Simulation summary

We ran HSE06 on Cd2CN2F2 (space group P2/m) and found that its calculated E_gap is 3.17 eV.
We ran r2SCAN+U on FeNaCs2F6 (space group Fm-3m) and found that its enthalpy of formation is -2.96 eV/atom.
When InPtZrLi (space group F-43m) is calculated with PBE, the density is 9.67 g cm⁻³, the energy relative to competing phases is -64 meV/atom and the cohesive energy is 4.68 eV/atom.
When ZnMgY (space group P-62m) is calculated with r2SCAN, the shear modulus is 27.8 GPa and the elastic modulus (E) is 72 GPa.
When CdMg2As2 (space group P3m1) is calculated with HSE06, the calculated E_gap is 0.97 eV.
We ran PBE on GaCuTb (space group Pnma) (remark: 4f moments left out) and found that its net magnetic moment μ is 0.00 μB/atom.
When CuK4O2Br2 (space group Ibam) is calculated with r2SCAN+rVV10, the V/N is 25.8 Å³ per atom.
We ran r2SCAN on Ta2Hf2Mg3S8 (space group Cm) and found that its enthalpy of formation is -1.48 eV/atom.
When Eu2RhPd (space group Amm2) is calculated with r2SCAN+U, with Eu²⁺ and U = 5 eV, the position of the lowest unoccupied 4f level (r2SCAN+U) is 9.3 eV and the energy position of the topmost occupied 4f state from r²SCAN+U is -0.9 eV.
We ran r2SCAN+rVV10 on NaAlC2O6 (space group R-3) and found that its enthalpy of formation is -2.13 eV/atom.
We ran r2SCAN on VCrCsF6 (space group Imma) and found that its density is 4.10 g cm⁻³, its energy relative to competing phases is -2 meV/atom, its cohesive energy is 4.73 eV/atom and its density of states at the Fermi level is 0.31 per eV per atom.
We ran r2SCAN on CaNb2N2 (space group P-3m1) and found that its density is 6.13 g cm⁻³, its energy relative to competing phases is 164 meV/atom, its cohesive energy is 5.92 eV/atom and its density of states at the Fermi level is 0.61 per eV per atom.